First-principles data

compound  symmetry  method  imaginary part of the dielectric constant due to interband transitions at 3 eV  imaginary part of the dielectric constant due to interband transitions at 5 eV
TaCu2Au3  P4/mmm, No. 123  r²SCAN  11  6.6